[PET-MAD-S 1.6+D3(BJ) (machine-learned potential)] LaHCl₂ (R3m, no. 160): enthalpy of formation = -2.17 eV atom⁻¹
[hybrid DFT (HSE06)] ZnCd₃Mg₂O₆ (C2, no. 5): theoretical min. direct gap = 2.455 eV
[DFT (PBEsol)] VNaTe₃ (C222₁, no. 20) (remark: without LO-TO splitting): highest Γ-point phonon frequency = 301 cm⁻¹
[hybrid DFT (HSE06)] YCO (C2/m, no. 12), lattice fixed to that of LaCO: mean nearest-neighbour distance = 1.908 Å, average distance from the Y site to its 4 nearest neighbors = 2.356 Å
[HISS] Al₃Ga₄N₇ (R3m, no. 160): theoretical min. direct gap = 4.445 eV, hole effective mass mh* harmonically averaged over directions = 0.705 m₀
[TPSS] TiZnIn2 (P4/mmm), on the lattice of ScZnIn2 (remark: doubtful): Fermi-surface average of vF = 5.175 10⁵ m/s
[rev-vdW-DF2] ordered GeSe₀.₅S₀.₅ (Pmc2₁, no. 26): volume per atom = 22.8 Å3/atom
[DFT (r2SCAN)] AlSeH (P1, no. 1): theoretical bandgap = 2.19 eV